First-principles data

With r2SCAN meta-GGA, we obtain for NP2V5 (#55) an interband ε2 (0.5 eV) of 97, an interband ε2 (0.75 eV) of 70, an interband ε2 (1 eV) of 59, an interband ε2 (1.25 eV) of 45, an interband ε2 (1.5 eV) of 37 and an interband ε2 (2 eV) of 27.
With r2SCAN meta-GGA, we obtain for monoclinic STa6 an interband ε2 (3 eV) of 18 and an interband ε2 (5 eV) of 12.